Crystal; System; Method; Remark; Result
clean (100) facet of TiN; ordered monolayer of the sulfonic acid C12H26O3S (R-SO3H → RSO3* + ½ H2, R = dodecyl); r2SCAN+rVV10 on rev-vdW-DF2 geometries; "not checked against measurements; a small difference, which magnifies errors"; "reaction energy per additional molecule as coverage goes from 3.20 to 3.74 nm⁻² (negative if favourable) -3.6 eV; reaction energy per additional molecule as coverage goes from 3.74 to 4.48 nm⁻² (negative if favourable) -4.2 eV"
N on O's site in amorphous InGaZnO4 (cooled at 3 K/ps); at an O site originally bonded to Ga at 1.88 Å, Zn at 2.02 Å, Zn at 2.10 Å, In at 2.29 Å, Fermi level at the conduction band minimum, against ½N2 and ½O2; HSE06 (relaxed in HSE06); "a learned potential made the glass; not checked against measurements, and a related check on crystals missed; one site in one model; includes a lasting rearrangement of the glass"; E_f (q = +1) 4.78 eV
bare Ru(0001); "bis(acetylacetonato)dicarbonylruthenium adsorbed on a full inhibitor layer of aniline (bound by aniline → C6H6N* + ½ H2; 1.9 per nm²), less one molecule per cell,, 1.57 nm² cell"; r2SCAN+rVV10; -; "shortest distance from the molecule's C to the surface's Ru 2.04 Å; minimum adsorbate–surface Ru–Ru distance 2.55 Å; height of the precursor Ru atom above the topmost heavy atom of the undisturbed layer 0.0 Å; net Bader charge on the adsorbed molecule -1.55 e"
SiH3SiH2SiH2 on CH2CHCH2-covered, Si-terminated CoSi2(111) (CH2CHCH2 coverage 6.3 nm⁻²); 1.12 nm² cell; RPBE//rev-vdW-DF2; "the same calculation in rev-vdW-DF2 missed its lab check on clean surfaces; the surface itself rearranges; the layer rearranges into a higher form than its reference, and a lower one may exist; an adsorbed state may be short-lived; the search may have missed a lower arrangement of the layer"; formation energy ΔE_f with respect to gaseous SiH4 and H2 2.47 eV
3L MoSe2 (AbA-BcB-CaC); sites lettered from the bottom, anions in capitals, doped by two symmetric gates, carriers at 300 K, atoms held fixed; LDA; not checked against measurements; "fraction of holes in layer 1 from the bottom at p = 3×10¹³ cm⁻² 0.16; fraction of holes in layer 2 from the bottom at p = 3×10¹³ cm⁻² 0.55; fraction of holes in layer 3 from the bottom at p = 3×10¹³ cm⁻² 0.30; fraction of holes in layer 1 from the bottom at p = 1×10¹³ cm⁻² 0.14; fraction of holes in layer 2 from the bottom at p = 1×10¹³ cm⁻² 0.57; fraction of holes in layer 3 from the bottom at p = 1×10¹³ cm⁻² 0.30"
gaseous GeH(SiH3); name: hydrido(silyl)germanium; binary-encounter-Bethe (BEB) theory on Hartree-Fock orbitals with an ωB97M-V threshold; not checked against measurements; "σ_max (total electron-impact ionization) 9.21 Å²; electron energy at the ionization cross section maximum 54 eV"
PH3 on Rh(211); -; rev-vdW-DF2; -; "nearest-neighbour P_ads–Rh_surf distance 2.23 Å; longest P-H bond length in the adsorbate 1.43 Å"
HfCl4 adsorbed on bare anatase TiO2(101); coverage 0.86 per nm², intact; RPBE-D3//r2SCAN+rVV10; not checked against measurements; energy of adsorption, negative when adsorption is favorable -1.55 eV